* TiSiC$_{2}$ (P3m1, trigonal), P3m1 ordering, 38% unlike pairs: PBEsol m$_{h}$* (harmonic average over directions) 0.620 m_0, relative energy E$_{rel}$ (reference: P63mc ordering) -16.62 meV/atom
* Bi$_{6}$Se$_{2}$Te$_{7}$ (C2/m, monoclinic): r2SCAN+D3(BJ) volume per atom 33.8 Å3/atom
* Al2SeS (P-6m2): PBE+D3(BJ) crystallographic density D$_{x}$ 2.985 g cm⁻³, average nearest-neighbor distance 2.382 Å, a-axis lattice constant 3.636 Å, unit cell dimension c 16.03 Å, Al-site bond length averaged over the 4 nearest neighbours 2.428 Å
* Sc3InN4 (C2/m): revPBE m$_{h}$* (harmonic average over directions) 0.599 m_0
* Pb$_{2}$ScTaO$_{6}$ (lead scandium tantalum oxide) (P4/mmm, tetragonal), constrained to the Ba$_{2}$ScTaO$_{6}$ lattice: HSE03 calculated minimum direct band gap 3.001 eV
* Sr$_{2}$PtO$_{2}$S$_{2}$ (I4/mmm, tetragonal): PBEsol calculated band-gap energy 0.00 eV
* NbMo$_{3}$S$_{8}$ (Pmm2, orthorhombic): r2SCAN+D3(BJ) volume per atom 18.2 Å3/atom
* wurtzite AlSb (P63mc), -0.75% biaxial strain in the (0001) plane: MACE-MPA-0+D3(BJ) (machine-learned potential) E(ε) − E(0) 1.162 meV/atom, average in-plane stress (tensile positive) -0.866 GPa
* ordered HTa$_{0.5}$Nb$_{0.5}$O$_{3}$ (C2/c, monoclinic): MACE-MPA-0 (machine-learned potential) shear modulus (VRH average) 19.33 GPa, VRH Young's modulus 52.29 GPa, isotropic Poisson ratio (VRH) 0.353, speed of sound (longitudinal, polycrystalline) 4.263 km/s, polycrystalline transverse sound velocity 2.033 km/s, Debye temperature Θ$_{D}$ from the average sound velocity 288.0 K
* In$_{2}$Cu (Fm$\bar{3}$m, cubic), uniaxial ε_[001] = +1.6%, ε$_{⊥}$ = 0: LDA minimum optical phonon frequency ω$_{min}$ at the Γ point (imaginary modes negative) 117.0 cm-1
* Ag$_{5}$CuSn$_{2}$ (Pm, monoclinic): PBEsol a-axis lattice constant 5.066 Å, lattice parameter b 4.685 Å, unit cell dimension c 5.894 Å, crystallographic density D$_{x}$ 9.976 g cm⁻³, average nearest-neighbor distance 2.850 Å, β (conventional cell) 90.38 °
* ordered Si$_{0.25}$Ge$_{0.75}$ (P$\bar{4}$m2, tetragonal), (001) plane strained biaxially by -1%: revPBE calculated band-gap energy 0.31 eV
* AgCuSn$_{2}$ (P$\bar{3}$m1, trigonal): PBEsol (remark: doubtful: it includes the strain energy of another functional's geometry) heat of formation -0.02 eV per atom
* RbTiOSe (Pmm2): vdW-DF2 magnetization M 0.25 Bohr magnetons per atom
* K2PtI6 (Fm-3m): PBE crystallographic density D$_{x}$ 4.631 g cm⁻³, average nearest-neighbor distance 3.002 Å, a-axis lattice constant 11.41 Å, average distance from the I site to its first coordination shell 2.706 Å; vs experiment: density 5.18 g/cm³ (cubic, printed as specific gravity)
* Ta5VN6 (P-6): PET-MAD-S 1.6 (machine-learned potential) minimum optical phonon frequency ω$_{min}$ at the Γ point (imaginary modes negative) 157.1 cm-1